Calculated properties

gaseous CF3C≡CH, name: 3,3,3-trifluoropropyne by r²SCAN-D4//ωB97X-D3(BJ) (remark: this method's mean absolute error is over its lab check's limit) => first vertical ionization energy 11.78 eV
interstitial H in amorphous In-Ga-Zn-O with an In:Ga:Zn atomic ratio of 2:1:3, Fermi energy at EC, chemical potential set by ½H2 by hybrid DFT (HSE06) (remark: a learned potential made the glass; not checked against measurements) => sample-to-sample standard deviation of the lowest-energy-site formation energy, charge state +1 0.16 eV, sample-to-sample spread (1σ) in the formation energy at the most stable site for charge -1, taking only the hydride form for charge -1 0.14 eV
wurtzite Al0.75Sc0.25N with Be on 8.33% of the cation sites and O on 8.33% of the anion sites, stress-free, one quasi-random Al32Sc12Be4N44O4 cell, single domain by DFT (PBEsol) (remark: not checked against measurements) => elastic modulus C11 277 GPa, elastic modulus C12 125 GPa, elastic modulus C13 113 GPa, elastic modulus C33 206 GPa, elastic modulus C44 94 GPa
the gas-phase dissociative electron attachment e⁻ + PEt2 → PEt⁻ + C2H5 by r²SCAN-D4//ωB97X-D3(BJ) (remark: not checked against measurements) => thermochemical threshold Eth(0 K) 1.88 eV
methylated amorphous SiO2 as a model for SiOCH, with 2.8 Si–CH3 nm⁻² and 1.4 OH nm⁻², reaction O-H* + Hf(NMe2)4 → O-Hf(NMe2)3* + HNMe2 (Hf(NMe2)4 = tetrakis(dimethylamido)hafnium) at a full inhibitor layer of acetic acid (bound by AcOH + OH* → C2H3O2* + H2O; 0.7 per nm²), lateral cell area 1.45 nm², under 10 Pa of gas by transition-state theory on HSE06-D3(BJ)//r²SCAN+rVV10 (remark: not checked against measurements; one patch of a glass that a learned potential made; the slab may have a lower form; with estimated vibrations) => Arrhenius-form activation energy for release of the gaseous product from the surface at 250 °C 0.52 eV, log10(k_des/s⁻¹) of the gaseous product at 250 °C 12.7
interstitial hydrogen near the interface between HfO2 and Si(001), 0.3 Å into the Si from interface 1, the upper (001) face of Si against HfO2, bonded to 1 O at charge +1, bonded to 2 Hf at charge -1 by TASK (remark: one site in one model; one charge is only metastable; a lower state of another sort isn't counted; its depth differs with its charge; the same calculation in HSE06 missed its lab check) => +1/0 CTL with respect to the VBM of Si 2.82 eV, 0/-1 CTL with respect to the VBM of Si -0.49 eV
CH3F adsorbed on the fluorinated α-Al2O3(0001) surface with a bridging F density of 15.3 nm⁻², molecular adsorbate, areal density 0.73 nm⁻² by r²SCAN+rVV10 (remark: not checked against measurements) => adsorption energy E_ads (negative = exothermic) -0.21 eV
Nb-doped monoclinic Hf0.5Zr0.5O2 (P21/c) with 12.5% of cation sites doped and charge-compensating cation vacancies on 3.12% of cation sites, unstressed, disorder represented by a single Zr14Hf13Nb4O64 quasirandom cell by DFT (LDA) (remark: not checked against measurements) => calculated electronic band gap (counting any defect levels) 3.10 eV
rutile TiO2, (111) film clamped to the lattice of WO2, space group C2/c, the ideal rutile cell's axes a ≤ b, single domain at 0 K and fixed strain by r²SCAN+rVV10 with PBEsol's Born charges and ε∞ (remark: this method missed its lab check; undoped rutile TiO2 comes out much too soft) => out-of-plane dielectric constant between fields of ±1 MV/cm 95.8, field-induced polarization perpendicular to the film at 1 MV/cm 8.39 μC cm⁻², stored energy density at an out-of-plane field of 1 MV/cm 4.14 J/cm³
a free-standing (111) film of 5 cation layers cut from polar orthorhombic (Pca21) Hf0.5Zr0.5O2, polar axis c, Hf and Zr in alternate planes, with 4 × (O replaced by NH) on each face per 45 Å² cell by one-shot HSE06 on r²SCAN+rVV10 orbitals and geometries (remark: not checked against measurements) => energy of the uncleaved crystal above the bulk monoclinic phase (space group P21/c) 66.1 meV per cation
β-N4Si3, O–O defect pair (O_i–O_i), most stable geometry for each charge state by DD-r²SCAN (remark: not checked against measurements) => minimum eigenvalue of the elastic dipole tensor P(q = -2), electron chemical potential at the VBM (positive for a defect that expands the host) 7.0 eV, intermediate principal value of the force dipole tensor (elastic dipole, positive for dilation of the crystal) in the -2 charge state, EF at the valence band top 15.3 eV, largest elastic dipole eigenvalue at charge -2, Fermi energy at the valence-band maximum (positive if the lattice expands) 35.2 eV
amorphous Si2N2O (1.7 NH2/nm², 3.4 OH/nm², 3.4 NH/nm²), reaction O-[C3H9Si]* + HfCl4 → O-HfCl3* + [C3H9Si]Cl at a full inhibitor layer of (dimethylamino)trimethylsilane (bound by SiMe3(NMe2) + H* → SiC3H9* + C2H7N; 2.5 per nm²), less one molecule per cell,, lateral cell area 1.18 nm², under 10 Pa of gas by transition-state theory on ωB97M-V//r²SCAN+rVV10 (remark: not checked against measurements; its edge-sharing tetrahedra may be unusually reactive; one patch of a glass that a learned potential made; the slab has a lower form; with estimated vibrations) => log10 of the net rate per site in s⁻¹ at 150 °C, ignoring competing reactions -6.2, log10 of the net rate per site in s⁻¹ at 250 °C, ignoring competing reactions -4.9, log10 of the net rate per site in s⁻¹ at 350 °C, ignoring competing reactions -4.3
gas-phase EI fragmentation pathway RhH2F + e⁻ → RhH2 + F⁺ + 2e⁻ by CCSD(T)//ωB97X-D3(BJ) (remark: not checked against measurements; a species has a lower, rearranged form) => thermochemical threshold Eth(0 K) 21.01 eV
RhSi in Pnma, interstitial H, another low site, H next to 2 Rh and 2 Si, 1.55 Å from the nearest ideal Rh site by r²SCAN+rVV10 on rescaled r²SCAN geometries (remark: not checked against measurements) => energy above the r2SCAN ground-state configuration (H coordinated by 3 Rh and 3 Si, ZPE not included) 0.10 eV
gas-phase reaction SbH2(iBu) → SbH3 + Me2C=CH2 by transition-state theory on CCSD(T)//PBE0-D3(BJ) (remark: not checked against measurements) => common logarithm of the unimolecular rate coefficient in the high-pressure limit (s⁻¹), 200 °C -12.5, common logarithm of the unimolecular rate coefficient in the high-pressure limit (s⁻¹), 300 °C -7.9, common logarithm of the unimolecular rate coefficient in the high-pressure limit (s⁻¹), 400 °C -4.7
gaseous SeMe(SiH3), name: methyl(silyl)selenium by ωB97X-D3(BJ) => Hirshfeld charge on Se -0.08 e, sum of Hirshfeld atomic charges over the CH3 ligand 0.03 e, silyl Hirshfeld charge 0.05 e
clean Si(111)-2×2 with adatoms, reaction SnH4(g) → SnH3* + H* (dissociative adsorption; SnH3 goes to the Si adatom and H to the Si rest atom) at an adatom and the nearest rest atom (bare Si and bare Si), 1.54 nm² cell by r²SCAN+rVV10 (remark: not checked against measurements) => ΔE_ads before reaction (negative if bound) -0.28 eV, reaction energy relative to the separated reactants, product at the best site found -2.26 eV
Ru(0001) with an adsorbed PhEt layer, 1.02 nm² cell, PhEt: ethylbenzene by RPBE//rev-vdW-DF2 (remark: not checked against measurements; a forced packing, past saturation) => coverage-averaged adsorption energy at 3.9/nm², per adsorbate, negative when stable 1.32 eV
amorphous InZnO_x (In/Zn = 1/1), O atom (neighbours Zn at 2.05 Å (which has 4 O), Zn at 2.07 Å (4 O), In at 2.26 Å (6 O), In at 2.37 Å (6 O); 3.35 Å from the defect) at an O vacancy holding one H (charge -1; as H on metal; the missing O was bonded to 4 In; nearest metals In at 1.9 Å, In at 2.1 Å, In at 2.3 Å, In at 2.6 Å and Zn at 3.1 Å) by DFT (r2SCAN) (remark: not checked against measurements; a learned potential made the glass; it may ionize in a larger cell; metals trap two of the electrons, and in HSE06 such forms are almost never as stable as charge +1; without the cell's charged background, about 0.2 eV higher per unit of positive charge; with the core hole its sign may differ) => initial-state O 1s binding energy relative to the average for oxygen in the defect-free film -0.53 eV, initial-state contribution to the O 1s binding energy shift, referenced to the same atom with no defect present -0.59 eV
InP in F-43m, No. 216, tensile loading in the [110] direction, uniaxial stress state by DFT (r2SCAN) => strain energy at 1% tensile strain 0.7 meV per atom, strain energy at 2.5% tensile strain 4.5 meV per atom, strain energy at 5% tensile strain 17.1 meV per atom, strain energy at 7.5% tensile strain 36.8 meV per atom, strain energy at 10% tensile strain 62.2 meV per atom, strain energy at 12.5% tensile strain 92.4 meV per atom
F_O in amorphous In-Ga oxide (In:Ga = 2:1), at an O site originally bonded to Ga at 1.85 Å, In at 2.17 Å, In at 2.18 Å, Ga at 2.23 Å, Fermi level at the conduction band minimum, against ½F2 and ½O2 by DFT (r2SCAN) (remark: a learned potential made the glass; not checked against measurements; one site in one model) => defect formation energy, q = +1 -0.90 eV, defect formation energy, q = -1 1.08 eV
isolated neutral Br–Hg diatomic system, lowest state found, referenced to the free atoms by scalar-relativistic Hartree-Fock (remark: not checked against measurements) => interaction energy ΔE_int at 2.4 Å -0.415 eV
surface reaction AlH(CH3)2* + ScBr3* ⟶ AlH(CH3)2Br* + ScBr2* on the Al/Sc-terminated Al3Sc(111) slab by harmonic transition-state theory on optB88-vdW//rev-vdW-DF2 (remark: the same calculation in rev-vdW-DF2 missed its lab check on barriers; the saddle is only one stage's, and another may be higher; DFT didn't follow the whole path) => log10 of the site-normalized forward rate constant in s⁻¹ at unit coverages, 200 °C 4.4, log10 of the site-normalized forward rate constant in s⁻¹ at unit coverages, 300 °C 5.7, log10 of the site-normalized forward rate constant in s⁻¹ at unit coverages, 400 °C 6.7, log10 of the reverse rate coefficient in s⁻¹ per surface site at 300 °C, for unit coverages of the reacting species 12.7
calcium-doped tetragonal Hf0.5Zr0.5O2 (space group P42/nmc) with Ca on 6.25% of its cation sites and compensating vacancies on 3.12% of its O sites, epitaxial constraint: polar phase (111), biaxial strain +2%, orientation of lowest energy for this phase, 1 SQS, Hf15Zr15Ca2O62 by DFT (r2SCAN) (remark: the same calculation in r2SCAN+rVV10 missed its lab check; the tetragonal cell is distorted, and is tetragonal only on average) => tr(ε^S)/3 (static, relative) 31.4, out-of-plane static permittivity at fixed strain, fourfold axis about 55° from the film normal 26.9, smallest eigenvalue of the static εr tensor at zero strain change 24.4, intermediate principal low-frequency dielectric constant at constant strain, ionic plus electronic 30.2, largest principal static dielectric constant at fixed strain 39.6
(411) twin boundary in rutile TiO2 by DFT (PBEsol) (remark: from thin grains and few k-points, so it can be tenths of an eV off; the two grains' band edges are offset, which narrows the gap; may depend on the cell's size; a lower structure may exist; the boundary is a wide layer) => calculated band gap 2.17 eV
H-containing amorphous SiBCN (8 at.% H, simulated as Si28B24N54C8H10), reaction Si-C + HF → Si-F + H-C of one molecule with one Si-C bond, at one Si–C bond (1.82 Å) chosen for its low-lying transition state, where the attacked Si has 3 N and 1 C neighbors and the leaving C has 1 B and 2 Si, at 106° and 133° to the bond by r²SCAN+rVV10 (remark: the glass is a bond-switching model; other bonds change too; this glass's gap and easiest reactions may be those of defects; counted from a lower form of the glass) => zero-point contribution to the precursor-state energy (referenced to the gas-phase molecule and pristine glass) 0.04 eV
an isolated pair of neutral V and Sb atoms, lowest electronic state found, classical scattering by the repulsive part of the potential, Sb striking V at rest, by laboratory energy by scalar-relativistic r²SCAN (remark: not checked against measurements) => Sn at 339 eV 652 eV Å², Sn at 1017 eV 1190 eV Å², Sn at 3390 eV 2050 eV Å², Sn at 10171 eV 3190 eV Å²
an adlayer of atomic C on Ni/Si-terminated NiSi(010) (axes b < a < c), 1.16 nm² cell by rev-vdW-DF2 (remark: not checked against measurements) => E_form per adsorbate (mean, 0.9 nm⁻², reference states CH4(g), H2(g)) 1.79 eV, E_form per adsorbate (mean, 3.5 nm⁻², reference states CH4(g), H2(g)) 1.80 eV, E_form per adsorbate (mean, 5.2 nm⁻², reference states CH4(g), H2(g)) 2.03 eV, E_form per adsorbate (mean, 6.9 nm⁻², reference states CH4(g), H2(g)) 2.15 eV
a free-standing (100) film of 6 cation layers cut from polar orthorhombic (Pca21) ZrO2, polar axis c, 1×2 cell, bare, doped with 1 La for Zr and 1 interstitial H per 51 Å² cell, dopants in the second cation layer by PBEsol on r²SCAN+rVV10 geometries (remark: not checked against measurements; includes a move of the H to the surface) => E_sol (from H2O and hexagonal La2O3, releasing m-ZrO2) -0.463 eV per La, doping-induced change in the vacuum level difference (dopant-side surface minus opposite surface) -1.52 eV
adsorbed CH3Br on the Al-terminated γ-TiAl(110) surface by rev-vdW-DF2 => adsorption-induced change in zero-point energy 0.02 eV, q_ads (Bader) -0.04 e, work function shift on adsorption at 1 adsorbate per 1.37 nm² -0.39 eV, largest harmonic frequency of the adsorbed species 3103 cm-1
Ir in Fm-3m, Ru migration by the vacancy mechanism, on Ir's site, paired with a vacancy of Ir by optB86b-vdW on r²SCAN geometries (remark: the same calculation in r2SCAN missed its lab check on differences between solutes) => diffusion activation energy at the equilibrium vacancy concentration 4.51 eV, diffusion activation energy at constant vacancy concentration 2.76 eV
AlNi in Pm-3m, No. 221, Ni-site Zn by LAK + defect scattering theory (remark: not checked against measurements) => Δρ0/c in the dilute limit 1.72 μΩ cm per at.%